First-principles data

the short-circuited Rh/o-Hf₀.₅Zr₀.₅O₂/Rh heterostructure (polar Pca2_1 phase, all layers (111)-oriented) (6 cation planes thick, ordered alloy, fcc Rh strained to fit the film, abrupt single-domain model, polarization counted from cubic fluorite, with 1/2 O added and 1/2 H added for each outermost cation at its top interface, polarized toward the top interface) was studied in TASK on r2SCAN+rVV10 geometries (remark: not checked against measurements), where its Δ(E_CBM − EF) at the top interface relative to the stoichiometric termination equals 0.43 eV.

A Ga atom (bonded to 4 O at 1.82 to 1.89 Å) in amorphous mixed oxide of indium, gallium and zinc in the atomic proportions 5:1:3 (defect-free quenched configuration #6) was studied in HSE06 on r2SCAN geometries (remark: such values missed their lab check; a learned potential made the glass), where its ⁷¹Ga quadrupole coupling constant (C_Q) equals 21.8 MHz.

The V_N–H complex in Nb₄N₃ (I4/mmm) (energetically most favorable N site, H adjacent to 6 Nb) was studied in r2SCAN (remark: not checked against measurements; a site further from the vacancy may bind it more), where its binding energy Eb between the vacancy and the H interstitial (zero-point vibrations omitted, positive if binding is favourable) equals 0.04 eV and its interstitial H–vacancy binding energy including zero-point energy (positive = attractive) equals 0.01 eV.

Within r2SCAN, a Zn atom (bonded to 4 O; 3.94 Å from the defect) at an O vacancy holding one H (charge +1; as H on metal; the missing O was bonded to 1 Ga and 3 Zn; nearest metals Ga at 1.7 Å, Zn at 2.0 Å, Zn at 2.3 Å, Zn at 2.4 Å and Zn at 3.4 Å) in amorphous gallium zinc oxide with an atomic Ga:Zn ratio of 1:5 (remark: not checked against measurements; a learned potential made the glass; without the cell's charged background, about 0.2 eV higher per unit of positive charge; with the core hole its sign may differ) is found to have an initial-state Zn 1s core-level shift (CLS) from the mean Zn binding energy in the defect-free film of 0.04 eV and an initial-state contribution to the Zn 1s binding energy shift, referenced to the same atom with no defect present of 0.34 eV.

Within B2GP-PLYP-D3(BJ)//ωB97X-D3(BJ), the gas-phase dissociative electron attachment e⁻ + LaCl2(OtBu) → LaCl(OtBu)⁻ + Cl (remark: not checked against measurements) is found to have a thermochemical threshold at 0 K of 4.31 eV.

the solid phase of BiF₅ (chain structure, space group I4/m, 1 formula unit per primitive cell) was studied in r2SCAN+rVV10//rev-vdW-DF2 (remark: the same calculation in rev-vdW-DF2 missed its lab check on differences between like compounds; melting and decomposition are ignored; the crystal's bond lengths may be wrong, to judge by measurements), where its log10(p_vap/Pa) at 0 °C equals -7.4, its log10(p_vap/Pa) at 25 °C equals -5.5, its log10(p_vap/Pa) at 50 °C equals -3.8, its log10(p_vap/Pa) at 100 °C equals -1.3 and its temperature at which the vapour pressure of the solid reaches 1 Torr equals 470 K.

Within r2SCAN, a Zn atom (bonded to 4 O; to 5 O without the defect; 3.90 Å from the defect) at an O vacancy (charge +2; the missing O was bonded to 2 In and 1 Zn; nearest metals In at 2.4 Å, In at 2.4 Å, Zn at 2.7 Å, Zn at 3.0 Å and Zn at 3.4 Å) in amorphous In-Zn oxide (In:Zn = 1:3) (remark: not checked against measurements; a learned potential made the glass; without the cell's charged background, about 0.2 eV higher per unit of positive charge; with the core hole its sign may differ) is found to have an initial-state Zn 1s core-level shift (CLS) from the mean Zn binding energy in the defect-free film of 0.21 eV and an initial-state contribution to the Zn 1s binding energy shift, referenced to the same atom with no defect present of 0.24 eV.

Within HSE06 on r2SCAN geometries, an O atom (bonded to 2 In and 2 Zn; 2.87 Å from the defect) at an O vacancy holding one H (charge -1; as H on metal; the missing O was bonded to 2 In and 2 Zn; nearest metals Zn at 1.8 Å, In at 2.3 Å, In at 2.4 Å, Zn at 2.7 Å and Zn at 3.6 Å) in amorphous indium zinc oxide with an atomic In:Zn ratio of 1:5 (remark: such values missed their lab check; a learned potential made the glass; it may ionize in a larger cell; metals trap two of the electrons, and in HSE06 such forms are almost never as stable as charge +1) is found to have a C_Q (e²qQ/h) of ¹⁷O of 2.73 MHz.

A Si dangling bond (backed by two Si and one O) (charge -1; 0.1 Å into the Si from the Si/SiO2 interface at the channel's lower face; nearest its centre are Si at 0.0 Å, O at 1.7 Å and Si at 2.4 Å) in a stack of Hf₀.₅Zr₀.₅O₂/SiO₂/Si(001) was studied in PBEsol on HSE06 geometries (remark: atoms' shifts narrowly missed their lab check; one small model of the interface), where its defect-induced O 1s BE shift in the initial-state approximation (one atom, 4.4 Å from the defect center) equals -0.24 eV.

Within CCSD(T)//ωB97X-D3(BJ), the gas-phase dissociative ionization e⁻ + ScCl3(OMe2) → ScCl2(OMe2) + Cl⁺ + 2 e⁻ (remark: not checked against measurements) is found to have a thermochemical threshold at 0 K of 18.32 eV.

Within a collision-limit estimate on r2SCAN-D4//PBE0-D3(BJ), the gas-phase reaction GaMe(NMe2)2 → GaMe(NMe2) + NMe2 (remark: not checked against measurements) is found to have a log10(k∞,max/s⁻¹) at 400 °C of -2.2.

antipolar orthorhombic Pbca HfO₂ with an uncompensated oxygen-vacancy concentration of 3.12% of O sites (lattice-matched to the (001) plane of the polar phase at +2% biaxial strain, in its own lowest-energy orientation, Hf₃₂O₆₂ supercell) was studied in r2SCAN+rVV10, where its Bader charge of Hf (average) equals 2.65 e and its Bader charge of O (average) equals -1.37 e.